DFT results

[RPBE] NiZrGe2 (100) surface (Pmn21), 7.9 Å film: mean density of states in a window of roughly ±0.2 eV centred on EF = 0.610 states/eV per atom
[r2SCAN meta-GGA] MoTeSe, free-standing 2D crystal: cell length a = 3.439 Å, b-axis length = 5.945 Å, mean distance to the closest neighbouring atom = 2.596 Å, distance between the outermost atomic planes = 3.629 Å, average distance from Te to its 3 nearest neighbors = 2.718 Å
[DFT (PBEsol)] Cu3AgCo (010) surface (Imm2), 3.6 Å film: specific surface energy = 1.73 J/m2
[PW91] GaIn2Te3 (100) surface (Immm), 8.7 Å film: mean density of states in a window of roughly ±0.2 eV centred on EF = 0.465 states/eV per atom